Compound, Symmetry, System, Theory, Remark, Result
diffusion of Pt along the fcc Rh Σ5 (310)[001] symmetric tilt GB, -, -, GGA-PBEsol, the same calculation in r2SCAN missed its lab check; may depend on the cell's width, "activation energy for diffusion along [001] (including any defect formation energy) 1.68 eV; activation energy in the easiest direction minus the bulk value -2.29 eV; activation energy in the easiest direction minus the bulk value, plus the segregation energy -2.49 eV"
pristine β-Ga2O3(010), -, "C atom (bonded to 2 C and N) of intact adsorbed aniline, coverage 0.73 per nm²", PBEsol ΔSCF on r2SCAN+rVV10 geometries, "not checked against measurements; the surface is metastable, as it has a lower form", C 1s XPS chemical shift with respect to aniline in the gas phase (C bonded to N and 2 C) 0.75 eV
the aqueous cleavage of the Si-H bond of SiF3-H by HF with H3O⁺, -, "3 further explicit waters, etchant at 1 mol/L, its parts already together, an alternative to the lowest path found, associative path", LC-ωPBE-D3(BJ)/SMD//B3LYP-D4, this method missed its lab check, Gibbs energy of activation at 25 °C taken as the largest increase from the reactants or any preceding minimum 79.9 kJ mol⁻¹
beta-Si3N4, "P6_3/m, no. 176", "O_i-Mg_Si, charge -1, spin 1/2, about Cs symmetry, nucleus: Si with 4 N at 1.72 to 1.75 Å, 2.76 Å from the atom with the most spin", r2SCAN on HSE06 geometries, the isotropic part lacks core polarization, ²⁹Si isotropic hyperfine coupling constant 1.45 MHz; silicon-29 dipolar hyperfine coupling constant (A∥ − A_iso)/2 -0.51 MHz
a 5-atom Nb cluster on bare wurtzite ZnO(10-10), -, "lowest form found, unreacted with the surface", rev-vdW-DF2, "the same calculation in r2SCAN+rVV10 missed its lab check; a larger cell may hold a lower, longer shape; rests on an intact structure that is metastable against reacting with the surface", "island binding energy per atom with respect to well-separated adatoms (> 0 if bound) 1.55 eV; binding energy of one atom to the rest of the adsorbed cluster, relative to an isolated adatom (positive if bound) 1.97 eV; E_f/atom, referenced to the bulk metal 1.78 eV"
"indium zinc oxide (amorphous, 1 In per 3 Zn)", -, "Zn atom (bonded to 4 O; 2.36 Å from the defect) at interstitial H (charge -1; as a hydroxyl; nearest metals Zn at 2.4 Å, Zn at 2.9 Å, In at 2.9 Å, Zn at 2.9 Å and In at 3.0 Å)", r2SCAN meta-GGA, "not checked against measurements; a learned potential made the glass; it may ionize in a larger cell; metals trap two of the electrons, and in HSE06 such forms are almost never as stable as charge +1; includes a lasting rearrangement of the glass; without the cell's charged background, about 0.2 eV higher per unit of positive charge; with the core hole its sign may differ", initial-state zinc 1s core-electron binding energy minus its mean value in the film without defects -0.30 eV; initial-state chemical shift of the Zn 1s XPS binding energy from the same atom's defect-free value -0.43 eV
gaseous SiHBr2I, -, name: dibromoiodosilane, binary-encounter-Bethe (BEB) theory on G0W0 levels//ωB97X-D3(BJ), not checked against measurements, Maxwellian electron-impact ionization rate coefficient at Te = 2 eV 5.8e-16 m³/s; Maxwellian electron-impact ionization rate coefficient at Te = 3 eV 4.8e-15 m³/s; Maxwellian electron-impact ionization rate coefficient at Te = 5 eV 3e-14 m³/s; Maxwellian electron-impact ionization rate coefficient at Te = 10 eV 1.4e-13 m³/s
water-induced Si–O bond rupture in a low-κ organosilicate modeled as a Si(CH3)F2-OSiH3 cluster in aqueous solution, -, "3 further explicit waters, in pure water, associative path", ωB97M-V/SMD//B3LYP-D4, this method missed its lab check, "Gibbs free energy of association of the separated reactants into the reactant complex at 25 °C 22.7 kJ mol⁻¹; G(TS1) − G(separated reactants) for Si–O formation at 25 °C 43.8 kJ mol⁻¹; G_rel of the intermediate (adduct, 25 °C, separated reactants as reference) 42.1 kJ mol⁻¹; ΔG(TS2, Si–O cleavage + 3 H transfers) vs. separated reactants at 25 °C 73.8 kJ mol⁻¹; product-complex free energy at 25 °C, referenced to the free reactants 29.5 kJ mol⁻¹"
4H-SiC, P63mc, "Au on Si's site, 4H polytype, charge 0, spin 3/2, on the hexagonal site of Si, about C3v symmetry, nucleus: Si with 4 C at 1.86 to 1.88 Å, 3.11 Å from the atom with the most spin, mean of 3 alike", DD-PBE0 on HSE06 geometries, -, Voronoi atomic spin population ρ 0.019 electrons
bare GaAs (110) substrate, -, "Cl atom (bonded to Ga of the surface) of reacted Cl2 (split into Cl (on As) and Cl (on Ga)), coverage 0.74 per nm²", r2SCAN ΔSCF on r2SCAN+rVV10 geometries, not checked against measurements; other products may be lower, ΔBE(Cl 2p3/2) vs. Cl bonded to Cl in Cl2(g) -5.04 eV; initial-state component of the Cl 2p3/2 binding-energy shift with respect to Cl bonded to one other Cl in the free Cl2 molecule -2.47 eV; Cl 2p3/2 final-state shift with respect to Cl bound to Cl in gas-phase Cl2 -2.57 eV
zincblende GaP, "F-43m, no. 216", "point defect Nb_Ga, net spin 1 μB at charge +1 and 2 μB at charge 0", DD-r2SCAN, "such barriers missed their lab check, and real ones can be far lower", "hole capture barrier Eb (classical, CCD, initial charge state q = 0) 0.33 eV; Marcus barrier for hole capture in charge state 0 0.30 eV"
hexagonal GaN, -, "Fe_Ga-Ca_Ga, charge 0, spin 2, about Cs symmetry, nucleus: Ga with 4 N at 1.94 to 1.96 Å, 3.21 Å from the atom with the most spin, mean of 2 alike", HSE06 hybrid DFT, -, ⁶⁹Ga quadrupolar coupling constant CQ 7.72 MHz; quadrupolar asymmetry parameter ηQ 0.46; Voronoi atomic spin population ρ 0.012 electrons; PAW-sphere s spin population of the atom 0.002 electrons; site-projected net spin of p character (PAW sphere) 0.007 electrons; d contribution to the site's PAW-sphere spin magnetisation 0.004 electrons
amorphous In-Ga-Zn-O (In:Ga:Zn = 2:3:1), -, "Zn atom (neighbours O at 1.94, 1.99, 2.02 and 2.08 Å; nearest metal Ga at 3.08 Å; 3.8 Å from the defect) at an O vacancy (charge +2; the missing O was bonded to 1 In, 2 Ga and 1 Zn; nearest metals In at 2.0 Å, Ga at 2.0 Å, Zn at 2.2 Å, Ga at 2.4 Å and Ga at 3.4 Å)", r2SCAN meta-GGA, such values missed their lab check; a learned potential made the glass; includes a lasting rearrangement of the glass, ⁶⁷Zn quadrupole coupling C_Q (eQV_zz/h) 22.1 MHz; ηQ 0.61
rearranged amorphous SiO2 surface with free OH at an adsorbed HF coverage of 2.8 nm⁻², -, 1.45 nm² cell, HSE06//r2SCAN+rVV10, "a rebuilt layer, which a real surface needn't reach; one patch of a glass that a learned potential made", LUMO energy of the top half of the slab with respect to the vacuum level -1.69 eV
"indium gallium oxide (amorphous, 3 In per 1 Ga)", -, "O atom (bonded to 2 In and 1 Ga; 2.98 Å from the defect) at an O vacancy (charge 0; the missing O was bonded to 2 In and 2 Ga; nearest metals Ga at 1.5 Å, Ga at 1.7 Å, In at 2.5 Å, In at 2.7 Å and In at 3.6 Å)", r2SCAN meta-GGA, not checked against measurements; a learned potential made the glass; with the core hole its sign may differ, initial-state oxygen 1s core-electron binding energy minus its mean value in the film without defects -0.43 eV; initial-state chemical shift of the O 1s XPS binding energy from the same atom's defect-free value -0.18 eV
bare amorphous InGaZnO4, -, "C atom (bonded to 3 H and Si; one of 3 alike) of intact adsorbed SiMe3(NMe2), coverage 0.86 per nm²", PBEsol ΔSCF on r2SCAN+rVV10 geometries, "not checked against measurements; one small patch, and a learned potential made the glass", C 1s core-level shift relative to C bonded to 3 H and one Si in gas-phase SiMe3(NMe2) 0.24 eV